DFT results

GW (G0W0 from PBE) gives Mg2ZnO3 (magnesium zinc oxide) [P-3m1] a calculated Eg^dir of 5.322 eV. GLLB-SC predicts that a sheet of InCl has a calculated Eg^dir of 4.725 eV. PBE predicts that ferroelectric LiNbO3 (relaxed from R3c) has a calculated Eg^dir of 3.577 eV. Experiment gives it a smallest direct gap of 3.8 eV (single crystal, optical absorption). LDA gives ZrHf3O8 [C2/m] (at 6 GPa) a calculated Eg^dir of 3.784 eV. vdW-DF2 gives MgZnAl4O8 (magnesium zinc aluminum oxide) [F-43m] (under biaxial strain of +1.2% in the (001) plane) a calculated Eg^dir of 4.514 eV. PBEsol gives Sn2ZrHfO6 (tin zirconium hafnium oxide) [Pmm2] a calculated Eg^dir of 1.928 eV. GLLB-SC gives CsRbSc2Se4 (cesium rubidium scandium selenide) [C2/m] (uniaxial strain ∥ [001]: -1.5%) a calculated Eg^dir of 2.921 eV. HSE06@PBE predicts that LiAlSn2P4 (lithium aluminum tin phosphide) [I-4] (6 GPa) has a calculated Eg^dir of 2.023 eV. PBEsol gives B4P3N [P-43m] a calculated Eg^dir of 0.439 eV. r2SCAN gives an isolated sheet of MgP2SnS6 a calculated Eg^dir of 2.641 eV. PBE+rVV10L predicts that 2H-SiC [P63mc] has a calculated Eg^dir of 3.909 eV. Experiment gives SiC (cubic, F-43m) a smallest direct gap of 6.0 eV (300 K). GW (G0W0 from PBE) gives 2H-AlP (in the GaP lattice) a calculated Eg^dir of 3.294 eV. Experimentally, unstrained AlP (zincblende, F-43m) has a smallest direct gap of 3.62 eV (298 K). LDA gives ordered AlTe0.5Se0.5 [R3m] a calculated Eg^dir of 1.089 eV. r2SCAN gives a sheet of PbO (+1.5% uniaxial strain in its plane, at right angles to a shortest lattice vector) a calculated Eg^dir of 2.922 eV. HSE06 predicts that Al2AsSb [P-4m2] has a calculated Eg^dir of 1.425 eV. LDA (VWN) gives LiF [Fm-3m] a calculated Eg^dir of 8.991 eV. Experiment gives it a band gap of 13.6 eV (direct, at zone centre).